Calculated properties

## copper [#225], free-standing wire, 1.27 nm across and running along [111],, 69 atoms per repeat, 300 K, current along the wire
r2SCAN results
remark: not checked against measurements
ballistic conductance: 10.7 G₀
ballistic conductance per cross-sectional area: 0.649 ×10¹⁵ S/m²
ratio to the bulk's ballistic conductance per area: 0.580
ratio to the bulk's conductivity (at the same constant relaxation time): 0.285

## rock salt AlN with Zn on 16.7% of the cation sites and Ta on 8.33% of the cation sites, stress-free, one quasi-random Al36Zn8Ta4N48 cell
r2SCAN results
remark: the same calculation in r2SCAN+rVV10 missed its lab check
energy relative to the wurtzite phase: 374.8 meV per formula unit

## gas-phase dissociative electron attachment e⁻ + SeCl(OEt) → SeCl + OEt⁻
PBE0-D3(BJ)//ωB97X-D3(BJ) results
remark: not checked against measurements
thermochemical threshold energy at 0 K: 0.73 eV

## AlN(10-10), with one NH2 on each top Al and one H on each top N, reaction N-H* + GaMe3 → N-GaMe2* + CH4 (first ligand exchange), 0.93 nm² cell
r2SCAN+rVV10 results
remark: this method missed its lab check on barriers
activation barrier (from the adsorbed state): 1.40 eV
transition-state energy (relative to the separated reactants): 0.31 eV
reverse barrier (from the adsorbed products): 1.08 eV

## Ir(acac) adsorbed on Ir(211), acac: acetylacetonate
optB88-vdW//rev-vdW-DF2 results
remark: the same calculation in rev-vdW-DF2 missed its lab check
formation energy (against Ir(s), CH4(g), H2O(g) and H2(g)): 3.73 eV

## Si–N bond-breaking reaction between H₃PO₄ and Si(NH₂)F₂-NHSiH₃ (silicon nitride in the cluster approximation) under aqueous conditions, 3 further explicit waters, etchant at 1 mol/L, associative path
ωB97M-V/SMD//B3LYP-D4 results
remark: this method missed its lab check
Gibbs energy of the fifth transition state relative to the separated reactants (Si-N breaks, 25 °C): -27.0 kJ/mol
Gibbs energy of the product complex relative to the separated reactants (25 °C): -61.9 kJ/mol

## In₅IrLa [#123], r2SCAN structure
r2SCAN + Boltzmann transport with a constant mean free path results
remark: this method missed its lab check; the bands' parts of the mean Hall coefficient nearly cancel, so unequal scattering could change even its sign
apparent carrier density from the size of the mean Hall coefficient at 295 K: 5.70 ×10²² cm⁻³
Hall mobility at 295 K per nm of mean free path: 0.608 cm²/(V s)

## CHOH* → HCO* + H* on Rh(211)
r2SCAN+rVV10//rev-vdW-DF2 results
remark: not checked against measurements; the slab's lower magnetic state isn't used
reaction energy (each species adsorbed separately): -0.52 eV

## gaseous CH2CCFCF2
ωB97M-V//ωB97X-D3(BJ) results
remark: not checked against measurements
adiabatic electron affinity: 1.45 eV

## LiF surface with (100) orientation, reaction Li* + F* + HCl(g) → Li vacancy + LiCl(g) + HF(g) at a top Li atom (originally bonded to 5 F), 1.18 nm² cell
rev-vdW-DF2//r2SCAN+rVV10 results
remark: r2SCAN+rVV10 missed its lab check on which materials etch
overall reaction energy per atom removed: 3.51 eV

## Σ67 (337)[1-10] symmetric tilt grain boundary in rock-salt TaC
RPBE results
remark: not checked against measurements
grain boundary energy: 2.197 J/m²

## palladium monosilicide [#62], slip on (001) with slip vector [010], between atomic planes 0.88 Å apart, axes b < a < c
RPBE on r2SCAN geometries results
remark: not checked against measurements
unstable stacking fault energy (relaxed only along the normal): 1205 mJ/m²

## non-crystalline HfO₂ carrying 6.7 OH per nm² of surface, O atom (bonded to H and C, and to Hf of the surface) of intact adsorbed CF3COOH, coverage 0.84 per nm²
PBEsol ΔSCF on r2SCAN+rVV10 geometries results
remark: its lab check passed, but had no case like this; one small patch, and a learned potential made the glass; at best metastable, as a reacted form is lower; a bond of the surface opens
core-level O 1s binding energy (from the vacuum level of the adsorbate-free surface, calibrated to one measured line): 537.58 eV
core-level O 1s binding-energy shift (relative to the substrate's own line): 3.07 eV

## the aqueous cleavage of the Si-O bond of SiF3-OSi(OH)3 (a cluster model of SiO2) by water, 3 further explicit waters, in pure water, associative path
PBE0-D3(BJ)/SMD//B3LYP-D4 results
remark: this method missed its lab check; in ωB97M-V/SMD it lies below a neighboring minimum, so is no barrier from that side
Gibbs energy of the second transition state relative to the separated reactants (H transfer, 25 °C): 2.0 kJ/mol

## platinum [#225], interstitial C diffusion
r2SCAN + harmonic transition-state theory results
remark: this method missed its lab check on diffusivities; run without spin, though r2SCAN would give the crystal moments
log10 of the diffusivity in m²/s (100 °C): -21.7
log10 of the diffusivity in m²/s (400 °C): -14.8
log10 of the diffusivity in m²/s (800 °C): -11.6
activation energy of diffusion (Arrhenius slope at 400 °C): 1.15 eV
log10 of the diffusion prefactor D0 in m²/s (400 °C): -6.2

## F on O's site in amorphous In-Ga-Zn oxide (In:Ga:Zn = 1:1:2), at an O site originally bonded to Ga at 1.79 Å, Ga at 1.85 Å, Zn at 1.94 Å, Fermi level at the conduction band minimum, against ½F2 and ½O2
HSE06 results
remark: a learned potential made the glass; not checked against measurements; one site in one model
formation energy (charge +1): -0.45 eV
formation energy (charge -1): 1.04 eV